Simulation summary

Task: estimate the r2SCAN+rVV10 result for a vacuum-separated HfO2 (211) slab containing 5 cation planes and constructed from the antipolar orthorhombic structure (space group Pbca) (indexed on a 10.0 × 5.2 × 5.0 Å cell, in-plane lattice relaxed, with areas as cut, bare) (remark: not checked against measurements).
Answer: lower principal in-plane strain from the bulk's lattice (positive if tensile) -1.32 %, higher principal in-plane strain from the bulk's lattice (positive if tensile) -1.17 % and energy gained by relaxing the in-plane lattice 14.2 meV per cation